Computed values

| Compound | Symmetry | Case | Theory | Remark | Result |
|---|---|---|---|---|---|
| otherwise H-terminated Ge(001)-(2×1) | - | reaction Si3H8(g) → Si2H5* + SiH3* (dissociative adsorption; Si2H5 goes to the Ge atom and SiH3 to the Sn atom) at neighbouring atoms of two dimers in one row (bare Ge and bare Sn), 2.56 nm² cell | RPBE//r2SCAN+rVV10 | not checked against measurements | adsorption energy prior to reaction, negative for binding 0.41 eV; reaction energy relative to the separated reactants -0.75 eV |
| AlN | - | Hf<sub>Al</sub>–Va<sub>Al</sub> center, charge 0, spin 1, about Cs symmetry, nucleus: Al with 4 N at 1.87 to 1.89 Å, 1.87 Å from the atom with the most spin, mean of 2 alike, the higher in isotropic coupling's size of 2 such | HSE06 | the isotropic part lacks core polarization | principal ²⁷Al hyperfine coupling of smallest magnitude -13.8 MHz; ²⁷Al principal hyperfine constant A<sub>ii</sub> (middle in magnitude) -15.3 MHz; largest-magnitude principal component of A(²⁷Al) -15.6 MHz |
| sapphire (Al<sub>2</sub>O<sub>3</sub>) | - | Mg<sub>Al</sub>–Zr<sub>Al</sub> center, charge +1, spin 1/2, about C1 symmetry, nucleus: Al with 6 O at 1.81 to 2.01 Å, 1.84 Å from the atom with the most spin | HSE06 | the isotropic part lacks core polarization | principal ²⁷Al hyperfine coupling of smallest magnitude -26.3 MHz; ²⁷Al principal hyperfine constant A<sub>ii</sub> (middle in magnitude) -28.9 MHz; largest-magnitude principal component of A(²⁷Al) -29.3 MHz |
| cubic Ir | No. 225 | (111) cleavage through a layer of substitutional Cr on Ir sites, 3.91 Cr per nm² or 1 per 4 primitive cells of the plane, neutral cell, cut between atomic planes 2.22 Å apart | r²SCAN | r2SCAN probably overstates the clean faces' magnetism | normal traction T<sub>n</sub> at rigid opening δ = 0.25 Å 36.3 GPa; normal traction T<sub>n</sub> at rigid opening δ = 0.45 Å 42.4 GPa; normal traction T<sub>n</sub> at rigid opening δ = 0.65 Å 39.5 GPa; normal traction T<sub>n</sub> at rigid opening δ = 0.9 Å 31.7 GPa; normal traction T<sub>n</sub> at rigid opening δ = 1.4 Å 16.4 GPa; normal traction T<sub>n</sub> at rigid opening δ = 2.2 Å 4.72 GPa |
| HfO<sub>2</sub> in the polar orthorhombic Pca2_1 structure with Al replacing 3.12% and Sc replacing 3.12% of the cations, charge-balanced by vacancies on 1.56% of the O sites | - | stress-free, one quasi-random Hf30AlScO63 cell, single domain, axis 1 the long one and 3 along the polarization as counted from fluorite | HSE06 | not checked against measurements | 33 component of the piezoelectric stress tensor e -1.43 C m⁻²; 31 component of the piezoelectric stress tensor e -1.65 C m⁻²; 32 component of the piezoelectric stress tensor e -1.28 C m⁻²; 15 component of the piezoelectric stress tensor e -0.22 C m⁻²; 24 component of the piezoelectric stress tensor e 0.52 C m⁻² |
| cubic W | No. 229 | randomly distributed substitutional Ag on W sites, 3.0 per 100 lattice sites, atoms at rest, averaged over directions | r2SCAN + Kubo-Greenwood on PBEsol geometries | spin-orbit coupling, which is left out, would probably raise it | ρ<sub>0</sub> 25.5 micro-ohm cm; ρ<sub>res</sub>/c (c = defect concentration) 8.5 μΩ cm per % of sites |
| gaseous TiF4(CO)⁻ | - | doublet, in loosely held pieces, anion of: carbonyltetrafluorotitanium | ωB97X-D3(BJ) | - | shortest titanium–fluorine distance 1.868 Å; distance between the titanium and carbon atoms 3.770 Å |
| amorphous gallium-zinc oxide (1:1 Ga:Zn) | - | O atom (bonded to 2 Ga and 1 Zn; 3.23 Å from the defect) at an O vacancy (charge +2; the missing O was bonded to 2 Ga and 1 Zn; nearest metals Ga at 3.0 Å, Zn at 3.0 Å, Ga at 3.0 Å, Ga at 3.0 Å and Ga at 3.7 Å) | r²SCAN | such values missed their lab check; a learned potential made the glass; includes a lasting rearrangement of the glass | electric quadrupole coupling constant C_Q of the O-17 nucleus 5.21 MHz; electric-field-gradient (EFG) asymmetry η 0.76 |
| Si(100)-(2×1):H,NH<sub>2</sub> (one of each per dimer, NH<sub>2</sub> at the same end of every dimer in a row) | - | band of the antisymmetric C-H stretch of CH3 bonded to N (the higher in wavenumber of 2 such; 3 modes per cell) at the reacting site after the step N-H* + Hf(NEtMe)4 → N-Hf(NEtMe)3* + HNEtMe, 1.2 nm² cell | GGA-PBEsol | not checked against measurements; the product may have lower forms; rough, from few k-points | IR band intensity per simulation cell (sum over both field directions parallel to the surface) 91 km/mol |
| rutile GeO<sub>2</sub> | No. 136 | As<sub>Ge</sub>–N<sub>O</sub> center, charge +1, spin 1/2, about Cs symmetry, nucleus: O with 1 As at 1.86 Å and 2 Ge at 1.93 Å, 2.63 Å from the atom with the most spin, mean of 2 alike | HSE06 | - | oxygen-17 hyperfine interaction tensor eigenvalue closest to zero -1.90 MHz; ¹⁷O principal hyperfine coupling constant (middle by magnitude) -2.49 MHz; ¹⁷O principal hyperfine coupling constant (largest in magnitude) -15.9 MHz; core correction A<sub>1c</sub> to the ¹⁷O Fermi-contact hyperfine coupling 3.21 MHz |
| slab model of the monoclinic HfO<sub>2</sub> (111) surface (P21/c, free-standing, 6 cation layers) | - | bare, doped with 1 La for Hf and 1 interstitial H per 49 Å² cell, dopants in the outermost cation layer | one-shot HSE06 on r2SCAN+rVV10 orbitals and geometries | not checked against measurements; the k-mesh can miss a band edge | depth of the valence band maximum below the vacuum level of the face near the dopants 6.94 eV; ionization potential on the side away from the dopants 7.93 eV; electron affinity (E<sub>vac</sub> − E<sub>C</sub>), near-dopant face 1.20 eV; electron affinity χ on the far side of the film 2.18 eV; calculated bandgap (counting any surface states) 5.74 eV |
| the gas-phase protolysis Rh(OH)2Cl + H2O → Rh(OH)3 + HCl | - | - | PW6B95-D3(BJ)//ωB97X-D3(BJ) | the same calculation in ωB97M-V missed its lab check on transition metals' reaction enthalpies | heat of reaction ΔH at 298 K 65.3 kJ/mol |
| low-density amorphous structure of InGaZnO<sub>4</sub> at 5.24 grams per cubic centimetre | - | O atom (neighbours Ga at 1.83 Å (which has 3 O), Ga at 1.84 Å (4 O), Zn at 2.03 Å (4 O); 3.08 Å from the defect) at an O vacancy holding one H (charge 0; as H on metal; the missing O was bonded to 1 In, 1 Ga and 1 Zn; nearest metals In at 1.5 Å, Ga at 1.8 Å, Zn at 2.2 Å, Zn at 3.4 Å and Zn at 3.5 Å) | HSE06 on r2SCAN geometries | not checked against measurements; a learned potential made the glass; this form is never the stable one in HSE06 | isotropic ¹⁷O hyperfine constant a<sub>iso</sub> -80.0 MHz; ¹⁷O HFC tensor principal value of least magnitude -69.0 MHz; principal ¹⁷O hyperfine coupling constant of intermediate magnitude -70.0 MHz; principal ¹⁷O hyperfine coupling constant of largest magnitude -101 MHz |
| the reaction Ru(C6H6)(chd)* → Ru(C6H6)* + chd* on Al-terminated RuAl(100) precovered with 16.1 H per nm² | - | 1.61 nm² cell, chd: 1,3-cyclohexadiene | rev-vdW-DF2 | this method missed its lab check on clean surfaces' barriers; only an estimate, as no saddle converged | barrier height from the adsorbed reactant to the transition state 3.03 eV; apparent activation barrier, referenced to the gas-phase reactant 1.31 eV |
| amorphous gallium-zinc oxide (1:5 Ga:Zn) | - | O atom (bonded to 1 Ga and 3 Zn; 3.78 Å from the defect) at interstitial H (charge +1; as a hydroxyl; nearest metals Zn at 2.4 Å, Zn at 2.6 Å, Zn at 3.1 Å, Ga at 3.1 Å and Zn at 3.1 Å) | LAK on r2SCAN geometries | such values missed their lab check; a learned potential made the glass | electric quadrupole coupling constant C_Q of the O-17 nucleus -3.04 MHz |
| HNMe2 adsorbed on Ge(111), with one Cl on each top Ge atom | - | coverage 0.80 per nm², intact | rev-vdW-DF2//r2SCAN+rVV10 | not checked against measurements; the gap nearly closes, so it's sensitive to the cell and method | adsorption energy, negative when adsorption is favourable -0.23 eV |
| α-cristobalite SiO<sub>2</sub>(101) surface with 4.9 single silanol groups per nm² | - | band of the bend of OH bonded to Al and Hf (one mode per cell) at the reacting site after the step Hf-O-H* + AlMe3 → Hf-O-AlMe2* + CH4 (earlier: HfCl4 binds at O-H and loses Cl as HCl, then H2O replaces the grafted group's Cl with OH, releasing HCl (three times)), 1.6 nm² cell | r2SCAN+rVV10 | such values missed their lab check in r2SCAN+rVV10; the product may have lower forms | harmonic frequency 790 cm^-1 |
| bare hexagonal La2O3(0001) | - | Cl atom (bonded to 3 La of the surface) of reacted Si2Cl6 (split into Cl4Si2 (on La and O) and 2 × Cl (on La)), coverage 0.83 per nm² | r2SCAN ΔSCF on r2SCAN+rVV10 geometries | its lab check passed, but had no case like this; other products may be lower; a little less sure, as it converged slowly | E<sub>B</sub>(Cl 2p3/2) (adsorbate-free surface E<sub>vac</sub> = 0, calibrated to one experimental line) 202.43 eV |
| lone B ad-atom on Ru(10-10) | - | - | transition-state theory on r2SCAN+rVV10 with PBEsol's prefactor | this method missed its lab check on barriers; the slab's magnetism may be an artefact | rate constant k<sub>hop</sub>(25 °C) per path, easiest direction 0.71 s⁻¹; rate constant k<sub>hop</sub>(100 °C) per path, easiest direction 300 s⁻¹; rate constant k<sub>hop</sub>(250 °C) per path, easiest direction 300000 s⁻¹; rate constant k<sub>hop</sub>(400 °C) per path, easiest direction 1.4e+07 s⁻¹ |
| β-Si3N4 | P63/m | C on Si's site next to Hf on Si's site, charge -2, atom: Hf with 5 N at 2.02 to 2.29 Å, part of the defect | HSE06 ΔSCF on r2SCAN geometries | such values missed their lab check, which had only other elements; the frozen core may make Hf's shifts 10 to 20% too large | Hf 4f core-level shift with respect to Hf_Si in the 0 charge state -0.11 eV |
| SnF<sub>4</sub>(001) | - | reaction Sn(tfac)4* → Sn vacancy + Sn(tfac)4(g) (tfac = trifluoroacetylacetonate) at a top Sn atom (originally bonded to 6 F), 1.65 nm² cell | ωB97M-V//r2SCAN+rVV10 | not checked against measurements; a state is an ion pair, not a neutral adsorbed molecule; a state may be metastable | energy change on desorption of the etch product 3.78 eV |
| monoclinic CuAl | No. 12 | randomly distributed substitutional Cl on Cu sites, 6.0 per 100 lattice sites, or 12% of the Cu sites | GGA-PBEsol | the lattice partly rebuilt itself on relaxing | typical Cl–Cl nearest-neighbor distance 3.93 Å; typical interatomic distance from chlorine to the closest copper atom 2.82 Å; typical interatomic distance from chlorine to the closest aluminum atom 2.31 Å; typical Cu–Cu nearest-neighbor distance 2.53 Å; typical interatomic distance from copper to the closest aluminum atom 2.45 Å; typical Al–Al nearest-neighbor distance 2.75 Å |
| 2H-MoS<sub>2</sub> | No. 194 | Cl<sub>S</sub>–Ta<sub>Mo</sub> center, 2H polytype, at the measured lattice, charge 0 | r²SCAN | - | mean Bader charge per atom for 2 S atoms lying 4.1 Å from the defect center -0.63 e; mean Bader charge per atom for 2 Mo atoms lying 4.1 Å from the defect center 1.22 e |
| bare monoclinic HfO2(-111) | - | reaction TaCl5 → TaCl4* + Cl* (dissociative adsorption), 1.31 nm² cell | r2SCAN+rVV10 | - | pre-reaction HOMO level of the slab relative to E<sub>vac</sub> -6.86 eV; energy of the slab's lowest unoccupied state relative to the vacuum level before reaction -2.34 eV; change in outward electric dipole moment per cell on forming the activated complex from the unreacted surface -0.36 e Å |
| zircon-type HfSiO<sub>4</sub> | - | La<sub>Hf</sub>–H<sub>i</sub> center, charge -1, spin 1/2, about C1 symmetry, nucleus: O with 1 Si at 1.64 Å and 2 Hf at 2.12 to 2.27 Å, 2.09 Å from the atom with the most spin | HSE06 | this charge is never the stable one | oxygen-17 hyperfine interaction tensor eigenvalue closest to zero -17.7 MHz; ¹⁷O principal hyperfine coupling constant (middle by magnitude) -18.0 MHz; ¹⁷O principal hyperfine coupling constant (largest in magnitude) -49.5 MHz; core correction A<sub>1c</sub> to the ¹⁷O Fermi-contact hyperfine coupling 8.27 MHz |
| rutile (TiO<sub>2</sub>) | - | Tc<sub>Ti</sub> center, charge 0, spin 3/2, about D2h symmetry, nucleus: Ti with 6 O at 1.92 to 1.99 Å, 3.57 Å from the atom with the most spin, mean of 4 alike | HSE06 | - | net unpaired spin inside the atomic Voronoi polyhedron 0.015 electrons; site-projected net spin of s character (PAW sphere) 0.001 electrons; p-projected spin magnetization within the atom's PAW sphere 0.001 electrons; integrated d spin density inside the atomic PAW sphere 0.015 electrons |
| hydrogen interstitial close to the amorphous HfO<sub>2</sub>/amorphous In<sub>2</sub>O<sub>3</sub> interface | - | 3.4 Å into the amorphous HfO2 from interface 1, bonded to 1 O at charge +1, bonded to 2 Hf at charge -1 | r²SCAN | one site in one model; shallow levels aren't counted; its depth differs with its charge | most stable charge state over the full E<sub>F</sub> range of the a-In<sub>2</sub>O<sub>3</sub> bandgap 1 e |
| MgO | - | F<sub>O</sub>–Ga<sub>Mg</sub> center, charge +1, spin 1/2, about C4v symmetry, nucleus: F with 5 Mg at 1.95 to 2.21 Å, part of the defect, 2.55 Å from the atom with the most spin | HSE06 | this charge is never the stable one | net unpaired spin inside the atomic Voronoi polyhedron 0.092 electrons; site-projected net spin of s character (PAW sphere) 0.010 electrons; p-projected spin magnetization within the atom's PAW sphere 0.029 electrons |
| a Ge dangling bond (backed by three Ge) with added Cl near the interface of GeO2 on Ge(001) | - | 1.4 Å into the Ge from interface 2 | HSE06 | one site in one model; shallow levels aren't counted; a lower structure may be missing | charge state stable for all Fermi levels in the Ge band gap 0.00 e |
| CHOH adsorbed on Mo(110) precovered with 1.1 PhMe per nm² | - | 1.75 nm² cell | r2SCAN+rVV10//rev-vdW-DF2 | the same calculation in rev-vdW-DF2 missed its lab check on clean surfaces | formation energy w.r.t. CH<sub>4</sub>(g) + H<sub>2</sub>O(g) + H<sub>2</sub>(g) 1.13 eV |
| GaAs | - | As<sub>Ga</sub>–B<sub>Ga</sub> center, charge +2, Cs symmetry, atom: the defect's B, with 4 As as neighbours | r²SCAN | - | on-site IFC along the stiffest principal axis (rest of the lattice fixed) 10.2 eV/Å²; on-site force constant along the intermediate principal axis (all other atoms fixed) 9.50 eV/Å²; smallest eigenvalue of the on-site force-constant matrix with all other atoms held fixed 7.59 eV/Å² |
| Ca-doped polar orthorhombic (Pca2_1) HfO<sub>2</sub> with Ca on 3.12% of cation sites, compensating vacancies on 1.56% and uncompensated vacancies on 1.56% of the O sites | - | stress-free, one quasi-random Hf31CaO62 cell | r²SCAN | not checked against measurements | tr(ε^S)/3 (static, relative) 21.6; one third of the trace of the optical dielectric tensor 4.81; static k value along the long a-axis at fixed strain 19.1; ε<sub>22</sub>(0), electronic plus ionic, at fixed strain 23.1; polar-axis (c) static dielectric constant, strain-clamped 22.6 |